Relaxed structures from a DFT study of Si2H6 adsorbed on chlorinated monoclinic HfO2(-111), with 2.3 terminal Cl and 6.9 bridging Cl per nm²

They can include metastable forms and reference structures, such as a clean host or a free molecule. Learned potentials proposed many of the starting structures, and made any amorphous part.

A slab (Cl24H6Hf36O60Si2), relaxed in r2SCAN+rVV10 with the first 42 atoms held:
128
Lattice="11.8704 0 0 -4.9449 11.0328 0 0 0 32" pbc="T T F"
Cl 4.511 2.11 5
Cl -1.092 5.788 5.001
Cl 5.171 9.465 5
Cl -0.351 2.509 5.469
Cl 5.913 6.187 5.468
Cl 0.31 9.863 5.469
Cl 7.944 3.608 5.684
Cl 2.34 7.286 5.684
Cl -3.265 10.963 5.684
Cl 7.888 0.628 5.99
Cl 2.283 4.305 5.99
Cl -3.322 7.982 5.99
O 10.39 0.469 7.192
Hf 9.594 2.335 7.177
O 4.785 4.146 7.191
Hf 3.989 6.012 7.177
O -0.821 7.824 7.192
Hf -1.616 9.69 7.177
Hf 3.752 2.41 7.281
Hf -1.853 6.087 7.281
Hf 4.412 9.765 7.281
O 4.139 0.48 7.472
O -1.466 4.158 7.473
O 4.799 7.835 7.473
Hf 6.124 0.074 7.667
Hf 0.519 3.752 7.667
Hf 6.784 7.429 7.666
O 1.78 2.051 7.759
O 8.045 5.729 7.76
O 2.44 9.406 7.759
Hf 0.452 0.42 7.875
Hf 6.717 4.098 7.874
Hf 1.112 7.775 7.874
O 5.896 2.092 8.122
O 0.29 5.77 8.122
O 6.556 9.447 8.122
O -0.585 2.196 8.509
O 5.681 5.873 8.509
O 0.076 9.551 8.509
O 8.383 2.891 8.671
O 2.777 6.569 8.671
O -2.828 10.246 8.671
O 3.76 2.921 9.389
O -1.846 6.599 9.389
O 4.419 10.276 9.388
O 6.624 0.19 9.748
O 1.019 3.868 9.747
O 7.283 7.545 9.747
O 0.229 0.289 9.986
O 6.495 3.967 9.985
O 0.89 7.644 9.986
Hf 5.439 2.032 10.283
Hf -0.167 5.71 10.284
Hf 6.098 9.387 10.283
O 4.192 0.409 10.451
O -1.413 4.087 10.451
O 4.851 7.764 10.451
Hf -0.272 2.315 10.622
Hf 5.992 5.993 10.623
Hf 0.387 9.671 10.623
Hf 8.528 3.478 10.666
Hf 2.922 7.154 10.668
Hf -2.683 10.832 10.667
O 9.672 1.692 10.828
O 4.066 5.369 10.829
O -1.538 9.047 10.828
Hf 8.43 0.062 10.981
Hf 2.823 3.739 10.982
Hf -2.781 7.417 10.982
O 1.755 1.819 11.296
O 8.02 5.498 11.296
O 2.414 9.175 11.297
O 7.239 1.909 11.516
O 1.632 5.585 11.518
O -3.972 9.263 11.515
O 4.497 2.843 11.884
O -1.108 6.522 11.884
O 5.156 10.197 11.883
O -0.121 2.904 12.641
O 6.142 6.582 12.643
O 0.536 10.261 12.645
O 8.846 3.587 12.749
O 3.238 7.262 12.752
O -2.366 10.94 12.75
O 7.975 0.002 13.146
O 2.371 3.677 13.145
O -3.235 7.356 13.146
Hf 1.547 1.675 13.413
Hf 7.813 5.356 13.412
Hf 2.207 9.033 13.413
O 0.205 0.058 13.504
O 6.474 3.737 13.505
O 0.868 7.413 13.511
Hf 7.734 2.024 13.569
Hf 2.127 5.699 13.573
Hf -3.48 9.377 13.571
O 9.718 1.623 13.805
O 4.111 5.299 13.811
O -1.494 8.978 13.809
Hf 4.501 3.368 13.988
Hf -1.105 7.047 13.993
Hf 5.159 10.725 13.991
O 3.466 1.626 14.114
Hf -1.352 3.444 14.134
O -2.14 5.307 14.113
Hf 4.911 7.12 14.137
O 4.123 8.984 14.113
Hf -0.693 10.796 14.141
Cl 5.988 1.477 15.265
Cl 0.38 5.145 15.268
Cl 6.641 8.819 15.265
Cl 0.31 2.167 15.606
Cl 6.574 5.84 15.608
Cl 0.977 9.529 15.609
Cl 8.596 3.262 15.806
Cl 2.986 6.938 15.813
Cl -2.64 10.612 15.798
Cl 3.754 3.662 16.281
Cl -1.823 7.345 16.288
Cl 4.437 11.022 16.285
H 4.423 0.522 17.687
H 6.396 3.652 18.105
H 7.677 1.68 18.638
Si 4.574 1.19 19.006
Si 6.507 2.503 19.04
H 3.355 1.994 19.268
H 4.68 0.126 20.037
H 6.737 3.025 20.411

A slab (Cl24H6Hf36O60Si2), relaxed in r2SCAN+rVV10 with the first 42 atoms held:
128
Lattice="11.8704 0 0 -4.9449 11.0328 0 0 0 32" pbc="T T F"
Cl 4.511 2.11 5
Cl -1.092 5.788 5.001
Cl 5.171 9.465 5
Cl -0.351 2.509 5.469
Cl 5.913 6.187 5.468
Cl 0.31 9.863 5.469
Cl 7.944 3.608 5.684
Cl 2.34 7.286 5.684
Cl -3.265 10.963 5.684
Cl 7.888 0.628 5.99
Cl 2.283 4.305 5.99
Cl -3.322 7.982 5.99
O 10.39 0.469 7.192
Hf 9.594 2.335 7.177
O 4.785 4.146 7.191
Hf 3.989 6.012 7.177
O -0.821 7.824 7.192
Hf -1.616 9.69 7.177
Hf 3.752 2.41 7.281
Hf -1.853 6.087 7.281
Hf 4.412 9.765 7.281
O 4.139 0.48 7.472
O -1.466 4.158 7.473
O 4.799 7.835 7.473
Hf 6.124 0.074 7.667
Hf 0.519 3.752 7.667
Hf 6.784 7.429 7.666
O 1.78 2.051 7.759
O 8.045 5.729 7.76
O 2.44 9.406 7.759
Hf 0.452 0.42 7.875
Hf 6.717 4.098 7.874
Hf 1.112 7.775 7.874
O 5.896 2.092 8.122
O 0.29 5.77 8.122
O 6.556 9.447 8.122
O -0.585 2.196 8.509
O 5.681 5.873 8.509
O 0.076 9.551 8.509
O 8.383 2.891 8.671
O 2.777 6.569 8.671
O -2.828 10.246 8.671
O 3.76 2.921 9.389
O -1.846 6.599 9.389
O 4.419 10.276 9.388
O 6.624 0.19 9.748
O 1.019 3.868 9.748
O 7.283 7.545 9.747
O 0.229 0.289 9.986
O 6.495 3.967 9.985
O 0.89 7.644 9.986
Hf 5.439 2.032 10.283
Hf -0.167 5.71 10.284
Hf 6.098 9.387 10.283
O 4.192 0.409 10.451
O -1.413 4.087 10.451
O 4.851 7.764 10.452
Hf -0.273 2.315 10.623
Hf 5.992 5.993 10.623
Hf 0.387 9.671 10.623
Hf 8.528 3.478 10.666
Hf 2.922 7.154 10.668
Hf -2.683 10.832 10.667
O 9.672 1.691 10.828
O 4.066 5.369 10.829
O -1.538 9.047 10.829
Hf 8.43 0.062 10.981
Hf 2.823 3.739 10.982
Hf -2.781 7.417 10.982
O 1.756 1.819 11.296
O 8.02 5.498 11.296
O 2.414 9.175 11.297
O 7.239 1.909 11.516
O 1.632 5.585 11.518
O -3.972 9.263 11.515
O 4.497 2.843 11.884
O -1.108 6.522 11.884
O 5.156 10.197 11.883
O -0.121 2.904 12.641
O 6.142 6.582 12.643
O 0.535 10.261 12.645
O 8.846 3.587 12.749
O 3.238 7.261 12.752
O -2.366 10.94 12.751
O 7.974 0.002 13.145
O 2.371 3.676 13.145
O -3.236 7.356 13.146
Hf 1.547 1.675 13.413
Hf 7.813 5.356 13.412
Hf 2.207 9.033 13.413
O 0.205 0.058 13.503
O 6.474 3.737 13.505
O 0.868 7.413 13.511
Hf 7.734 2.024 13.57
Hf 2.126 5.698 13.573
Hf -3.481 9.377 13.572
O 9.718 1.623 13.805
O 4.111 5.299 13.81
O -1.494 8.978 13.809
Hf 4.5 3.367 13.988
Hf -1.105 7.047 13.993
Hf 5.158 10.725 13.991
O 3.466 1.626 14.115
Hf -1.352 3.444 14.134
O -2.14 5.307 14.113
Hf 4.911 7.12 14.136
O 4.123 8.984 14.112
Hf -0.694 10.796 14.141
Cl 5.989 1.477 15.266
Cl 0.379 5.145 15.268
Cl 6.641 8.819 15.265
Cl 0.31 2.167 15.606
Cl 6.574 5.84 15.608
Cl 0.977 9.529 15.609
Cl 8.597 3.262 15.807
Cl 2.986 6.938 15.812
Cl -2.641 10.611 15.797
Cl 3.753 3.663 16.28
Cl -1.823 7.345 16.288
Cl 4.434 11.022 16.284
H 4.42 0.51 17.683
H 6.39 3.633 18.102
H 7.672 1.666 18.654
Si 4.567 1.173 19.004
Si 6.497 2.49 19.043
H 3.347 1.973 19.268
H 4.675 0.105 20.031
H 6.718 3.019 20.413

A slab (Cl24H6Hf36O60Si2), relaxed in r2SCAN+rVV10 with the first 42 atoms held:
128
Lattice="11.8704 0 0 -4.9449 11.0328 0 0 0 32" pbc="T T F"
Cl 4.511 2.11 5
Cl -1.092 5.788 5.001
Cl 5.171 9.465 5
Cl -0.351 2.509 5.469
Cl 5.913 6.187 5.468
Cl 0.31 9.863 5.469
Cl 7.944 3.608 5.684
Cl 2.34 7.286 5.684
Cl -3.265 10.963 5.684
Cl 7.888 0.628 5.99
Cl 2.283 4.305 5.99
Cl -3.322 7.982 5.99
O 10.39 0.469 7.192
Hf 9.594 2.335 7.177
O 4.785 4.146 7.191
Hf 3.989 6.012 7.177
O -0.821 7.824 7.192
Hf -1.616 9.69 7.177
Hf 3.752 2.41 7.281
Hf -1.853 6.087 7.281
Hf 4.412 9.765 7.281
O 4.139 0.48 7.472
O -1.466 4.158 7.473
O 4.799 7.835 7.473
Hf 6.124 0.074 7.667
Hf 0.519 3.752 7.667
Hf 6.784 7.429 7.666
O 1.78 2.051 7.759
O 8.045 5.729 7.76
O 2.44 9.406 7.759
Hf 0.452 0.42 7.875
Hf 6.717 4.098 7.874
Hf 1.112 7.775 7.874
O 5.896 2.092 8.122
O 0.29 5.77 8.122
O 6.556 9.447 8.122
O -0.585 2.196 8.509
O 5.681 5.873 8.509
O 0.076 9.551 8.509
O 8.383 2.891 8.671
O 2.777 6.569 8.671
O -2.828 10.246 8.671
O 3.76 2.921 9.388
O -1.846 6.599 9.389
O 4.42 10.276 9.388
O 6.624 0.19 9.747
O 1.019 3.868 9.747
O 7.284 7.545 9.747
O 0.229 0.289 9.986
O 6.495 3.967 9.985
O 0.89 7.644 9.986
Hf 5.44 2.032 10.282
Hf -0.168 5.711 10.284
Hf 6.099 9.387 10.284
O 4.192 0.41 10.452
O -1.413 4.087 10.451
O 4.852 7.764 10.452
Hf -0.273 2.314 10.622
Hf 5.993 5.993 10.623
Hf 0.387 9.671 10.623
Hf 8.528 3.478 10.666
Hf 2.922 7.154 10.667
Hf -2.683 10.832 10.667
O 9.672 1.691 10.828
O 4.066 5.369 10.828
O -1.538 9.046 10.828
Hf 8.43 0.061 10.982
Hf 2.822 3.74 10.98
Hf -2.781 7.417 10.982
O 1.756 1.819 11.294
O 8.02 5.498 11.296
O 2.414 9.175 11.296
O 7.239 1.909 11.516
O 1.632 5.586 11.517
O -3.972 9.263 11.516
O 4.498 2.844 11.883
O -1.108 6.522 11.884
O 5.156 10.198 11.883
O -0.12 2.904 12.641
O 6.143 6.582 12.643
O 0.536 10.26 12.644
O 8.847 3.587 12.749
O 3.239 7.261 12.751
O -2.366 10.939 12.75
O 7.975 0.002 13.146
O 2.371 3.677 13.142
O -3.235 7.356 13.146
Hf 1.548 1.675 13.411
Hf 7.814 5.356 13.412
Hf 2.207 9.033 13.413
O 0.206 0.057 13.505
O 6.475 3.738 13.501
O 0.869 7.413 13.51
Hf 7.735 2.023 13.57
Hf 2.127 5.698 13.572
Hf -3.479 9.377 13.573
O 9.719 1.622 13.804
O 4.112 5.298 13.81
O -1.494 8.977 13.809
Hf 4.502 3.366 13.979
Hf -1.105 7.047 13.993
Hf 5.159 10.724 13.991
O 3.466 1.627 14.11
Hf -1.351 3.443 14.135
O -2.14 5.307 14.114
Hf 4.912 7.12 14.137
O 4.124 8.983 14.111
Hf -0.693 10.797 14.141
Cl 5.985 1.48 15.262
Cl 0.38 5.145 15.267
Cl 6.642 8.819 15.267
Cl 0.314 2.167 15.605
Cl 6.573 5.837 15.608
Cl 0.979 9.53 15.607
Cl 8.595 3.26 15.806
Cl 2.986 6.939 15.811
Cl -2.636 10.614 15.8
Cl 3.741 3.663 16.273
Cl -1.823 7.346 16.287
Cl 4.436 11.022 16.285
H 4.626 0.438 17.735
H 6.514 3.254 17.972
H 2.81 1.666 18.723
Si 4.219 1.247 18.915
Si 5.658 3.083 19.173
H 4.89 4.333 19.392
H 4.292 0.359 20.103
H 6.549 2.863 20.342

A slab (Cl24H6Hf36O60Si2), relaxed in r2SCAN+rVV10 with the first 42 atoms held:
128
Lattice="11.8704 0 0 -4.9449 11.0328 0 0 0 32" pbc="T T F"
Cl 4.511 2.11 5
Cl -1.092 5.788 5.001
Cl 5.171 9.465 5
Cl -0.351 2.509 5.469
Cl 5.913 6.187 5.468
Cl 0.31 9.863 5.469
Cl 7.944 3.608 5.684
Cl 2.34 7.286 5.684
Cl -3.265 10.963 5.684
Cl 7.888 0.628 5.99
Cl 2.283 4.305 5.99
Cl -3.322 7.982 5.99
O 10.39 0.469 7.192
Hf 9.594 2.335 7.177
O 4.785 4.146 7.191
Hf 3.989 6.012 7.177
O -0.821 7.824 7.192
Hf -1.616 9.69 7.177
Hf 3.752 2.41 7.281
Hf -1.853 6.087 7.281
Hf 4.412 9.765 7.281
O 4.139 0.48 7.472
O -1.466 4.158 7.473
O 4.799 7.835 7.473
Hf 6.124 0.074 7.667
Hf 0.519 3.752 7.667
Hf 6.784 7.429 7.666
O 1.78 2.051 7.759
O 8.045 5.729 7.76
O 2.44 9.406 7.759
Hf 0.452 0.42 7.875
Hf 6.717 4.098 7.874
Hf 1.112 7.775 7.874
O 5.896 2.092 8.122
O 0.29 5.77 8.122
O 6.556 9.447 8.122
O -0.585 2.196 8.509
O 5.681 5.873 8.509
O 0.076 9.551 8.509
O 8.383 2.891 8.671
O 2.777 6.569 8.671
O -2.828 10.246 8.671
O 3.752 2.901 9.344
O -1.859 6.61 9.393
O 4.426 10.264 9.405
O 6.636 0.165 9.744
O 0.989 3.869 9.723
O 7.285 7.566 9.775
O 0.226 0.283 9.975
O 6.496 3.968 9.987
O 0.888 7.636 9.983
Hf 5.481 1.991 10.246
Hf -0.193 5.72 10.279
Hf 6.1 9.402 10.296
O 4.213 0.41 10.465
O -1.417 4.085 10.502
O 4.863 7.755 10.474
Hf -0.294 2.299 10.616
Hf 5.994 5.992 10.63
Hf 0.403 9.648 10.638
Hf 8.513 3.463 10.692
Hf 2.931 7.137 10.663
Hf -2.667 10.862 10.673
O 9.67 1.68 10.816
O 4.062 5.351 10.816
O -1.538 9.075 10.826
Hf 2.769 3.745 10.88
Hf 8.425 0.057 11.016
Hf -2.782 7.452 10.998
O 1.713 1.823 11.283
O 8.021 5.513 11.311
O 2.462 9.121 11.284
O 7.245 1.899 11.478
O 1.617 5.567 11.498
O -3.913 9.342 11.549
O 4.462 2.892 11.748
O -1.105 6.557 11.875
O 5.17 10.207 11.899
O 0.565 10.101 12.636
O -0.162 2.841 12.681
O 6.096 6.503 12.681
O 8.75 3.557 12.783
O 3.271 7.154 12.771
O 2.699 0.158 12.892
O 2.402 3.611 13.03
O 2.984 10.962 13.148
O -3.24 7.401 13.162
Hf 7.814 5.366 13.417
Hf 2.226 8.969 13.4
O 0.225 0.067 13.499
Hf 1.441 1.727 13.465
O 6.435 3.756 13.53
Hf 7.521 1.961 13.64
Hf 2.143 5.627 13.552
O 0.894 7.33 13.557
Hf -3.385 9.45 13.612
Hf 4.53 3.174 13.678
O 9.592 1.567 13.775
O -1.429 9.036 13.761
O 4.08 5.149 14.041
Hf -1.093 7.093 13.968
Hf 5.135 10.703 13.999
Hf -1.488 3.393 14.123
O -2.136 5.319 14.09
O 4.154 8.913 14.102
Hf 4.896 7.031 14.201
Hf -0.501 10.952 14.15
O 3.162 2.032 14.879
Cl 0.417 4.95 15.205
Cl 6.688 8.822 15.239
Cl 5.986 1.52 15.645
Cl 0.046 1.978 15.637
Cl 1.069 9.54 15.579
Cl 6.62 5.837 15.659
Cl -2.517 10.532 15.849
Cl 8.575 3.248 15.855
Cl 2.969 6.871 15.892
H 4.29 3.714 16.312
Cl -1.625 7.303 16.308
Cl 4.349 10.929 16.287
Si 3.269 2.643 16.472
H 1.996 3.276 16.837
H 3.687 1.623 17.442
H 1.279 5.445 18.272
H 3.392 4.339 18.719
Si 2.036 4.637 19.25
H 1.334 3.368 19.536
Cl 2.255 5.701 20.983
